DFT results

Compound, Space group, Functional, Result
calcium hafnium nitride CaHf2N2, "C2/m, monoclinic", r2SCAN, volumetric mass density 9.33 g/cm3; cohesive energy of the solid 6.23 eV/atom; D(EF) 0.413 per eV per atom
SrGd3YSi3O13, P63, "r2SCAN+U, at the excited state's structure", Ce³⁺ 5d level depth below the CBM 0.76 eV